{"compound": "Y3Ni8Ag", "space_group": "R3m", "method": "r²SCAN", "mean atomic volume [A^3/atom]": 14}
{"compound": "monoclinic CeSrRb2S4", "space_group": "P2/m", "method": "r²SCAN+rVV10", "mean atomic volume [A^3/atom]": 29}
{"compound": "monoclinic Au2PdCa8", "space_group": "C2/m", "method": "r²SCAN", "mean atomic volume [A^3/atom]": 30}
{"compound": "orthorhombic GaAu6Cr", "space_group": "Fmmm", "method": "r²SCAN", "mean atomic volume [A^3/atom]": 17}